First-principles data

Q: What does PBEsol give for a (001)-oriented alpha-Cu₃V₂O₈ surface (t_film = 12.1 Å)?
A: The net magnetic moment is 0.08 μB per atom.

Q: What does r²SCAN+SOC give for the (001) facet of erbium titanium germanide ErTiGe (space group P4/nmm) (t_film = 7.6 Å)?
A: The net magnetic moment is 1.13 μB per atom.

Q: What does HSEsol give for W2Cr4GeSi (space group P4/mmm)?
A: The net magnetic moment is 0.54 μB per atom.

Q: What does PBEsol give for a thin (101)-oriented layer of FePt₄Pd intermetallic (approximately 11 Å thick, with Ni on the outermost Pt sites)?
A: The net magnetic moment is 0.77 μB per atom.

Task: estimate the WC result for Cu₂NiGeS₄ (space group Fmm2) (remark: doubtful).
Answer: net magnetic moment 0.04 μB per atom

Q: What does r2SCAN give for the (11-20) facet of lithium uranium nitride Li₂UN₂ (space group P-3m1) (t_film = 8.6 Å)?
A: The net magnetic moment is 0.40 μB per atom.

Task: estimate the LDA result for a thin (010)-oriented layer of iridium gallium oxide IrGa₂O₆ (around 10 Å in thickness, indices relative to the ordered structure's axes, outermost O exchanged for Se).
Answer: net magnetic moment 0.00 μB per atom

Task: estimate the r²SCAN+SOC result for the lanthanum chromium fluoride LaCrF₆ (space group Fm-3m).
Answer: net magnetic moment 0.38 μB per atom

Q: What does vdW-DF-cx give for the mercury iridium chloride HgIrCl₆ (space group C2)?
A: The net magnetic moment is 0.00 μB per atom.

Task: estimate the PBEsol result for the (001) surface of Pd2Ni (space group I4/mmm) (10.9 Å film).
Answer: net magnetic moment 0.51 μB per atom

Q: What does r2SCAN give for zircon-type HoPO₄?
A: The net magnetic moment is 0.67 μB per atom.

Task: estimate the PBEsol result for V₂FePt₃ intermetallic (space group Cmmm) (remark: not the ground state).
Answer: net magnetic moment 0.32 μB per atom

Q: What does LDA give for MnFe₂Ni₄Ga intermetallic (space group Amm2)?
A: The net magnetic moment is 1.17 μB per atom.

Task: estimate the r2SCAN result for the (100) facet of MnFe₂Ni₃ intermetallic (space group P4/nmm) (t_film = 7.0 Å).
Answer: net magnetic moment 2.06 μB per atom

Task: estimate the r2SCAN result for a (10-11)-oriented D019 Fe₃Ge surface (t_film = 15.1 Å).
Answer: net magnetic moment 1.98 μB per atom

Task: estimate the optPBE-vdW result for the (101) facet of CoPd₄Al₅ intermetallic (space group P4/mmm) (t_film = 11.6 Å).
Answer: net magnetic moment 0.02 μB per atom

Task: estimate the r2SCAN result for the (11-20) surface of Mn2Co2SiGe (space group P-6m2) (4.0 Å film).
Answer: net magnetic moment 1.57 μB per atom

Q: What does HSE06 give for Mn₄Co₃Ni intermetallic (space group I4/mmm)?
A: The net magnetic moment is 2.46 μB per atom.

Q: What does BEEF-vdW give for CoPd2Ni5 (space group Immm)?
A: The net magnetic moment is 0.68 μB per atom.

Task: estimate the HSE06 result for the (101) surface of FePt4Zn (space group P4/mmm) (10.6 Å film) (remark: doubtful: the cells may be in different spin or electronic states, so their differences needn't come from the stated change).
Answer: net magnetic moment 0.72 μB per atom

Task: estimate the r2SCAN result for FePt₈ intermetallic (space group I4/mmm).
Answer: net magnetic moment 0.64 μB per atom

Q: What does r²SCAN+rVV10 give for the (010) facet of cesium ruthenium oxide Cs₄RuO₄ (space group C2/m) (t_film = 9.9 Å)?
A: The net magnetic moment is 0.22 μB per atom.

Task: estimate the PBEsol result for a (010) film of FePd5 (about 11 Å thick, with Cu for the outermost Pd).
Answer: net magnetic moment 0.67 μB per atom

Task: estimate the PBEsol result for Fe₂Ni₅ intermetallic (space group C2/m).
Answer: net magnetic moment 1.16 μB per atom

Task: estimate the r2SCAN result for the (110) facet of TaNbCrRu intermetallic (space group P4mm) (t_film = 6.6 Å).
Answer: net magnetic moment 0.43 μB per atom

Task: estimate the rev-vdW-DF2 result for a sheet of tolbachite (CuCl2) (space group C2/m) (3 layers).
Answer: net magnetic moment 0.31 μB per atom

Q: What does PBEsol+SOC give for FeCo₂ intermetallic (space group C2/m)?
A: The net magnetic moment is 2.00 μB per atom.

Task: estimate the r2SCAN result for Mn6Ge2P (space group P-62m).
Answer: net magnetic moment 1.98 μB per atom

Q: What does HISS give for the (10-10) facet of chromium palladium phosphide CrPdP (space group P-62m) (t_film = 16.4 Å)?
A: The net magnetic moment is 1.09 μB per atom.

Task: estimate the PBEsol result for the (10-10) facet of tungsten iron phosphide W₂Fe₃P (space group P6₃/mmc) (t_film = 12.3 Å).
Answer: net magnetic moment 0.37 μB per atom

Q: What does r2SCAN give for the (10-10) facet of niobium chromium silicide NbCrSi (space group P-62m) (t_film = 11.4 Å)?
A: The net magnetic moment is 0.33 μB per atom.

Q: What does HSE06 give for the (10-10) facet of Ti₂NiAl₃ intermetallic (space group P6₃/mmc) (t_film = 8.8 Å)?
A: The net magnetic moment is 0.47 μB per atom.